Formula	Space group	System	Functional	Remark	Result	lab value
(201) CoSn surface	P2_13	spin-paired calculation	PBEsol	-	surface energy γ 1.4 J/m2	-
Al2SiTe	P-4m2	-	r2SCAN+rVV10	-	heat of formation -0.2 eV per atom	-
NaTcO4	P2_1/c	-	HSE06	-	computed minimum vertical gap between the valence and conduction bands 4.79 eV	-
Y3VO6	Cmc2_1	-	r2SCAN+U	the magnetic order is undecided	total magnetic moment per atom 0.2 μ_B/atom	-
Ba2MnF6	P-3m1	-	r2SCAN+U	-	heat of formation -3.8 eV per atom	-
Ag2I3Br	P2_1/m	-	AMSET (on r2SCAN's bands)	-	electron mobility μn in the solar cell 27.7 cm2/V·s; hole drift mobility in the PV cell 4.9 cm2/V·s	-
ZrNiSi	Pnma	-	r2SCAN	-	computed VBM–CBM gap 0.0 eV	-
rock-salt RbBr	Fm-3m	-	r2SCAN	-	heat of formation -2.0 eV per atom	formation enthalpy = -95.82 kcal/mol (298 K)
(310) HgCd2Te2S surface	Cmc2_1	-	r2SCAN+rVV10	-	surface energy γ 0.3 J/m2	-
YScO2(O2)	Cm	-	r2SCAN	-	modulus of rigidity (G) 75 GPa; E 196 GPa	-
CaGe4O9	C2	-	HSE06	-	computed minimum vertical gap between the valence and conduction bands 4.32 eV	-
(111) NbNiAl surface	Amm2	-	r2SCAN	-	surface energy γ 2.5 J/m2	-